Computed values

crystal & system & method & shortest Sn-Ir distance from the solute [Å] & Sn solute charge from Bader analysis [e] & tin solute atomic volume from Voronoi analysis [Å3] \\
\hline
tin impurity at the CSL Σ5 (210)[001] symmetric tilt boundary in fcc iridium & most stable site, solute coverage of 1 atom per 0.83 nm² & DFT (r2SCAN) & 2.83 & 1.05 & 17.8 \\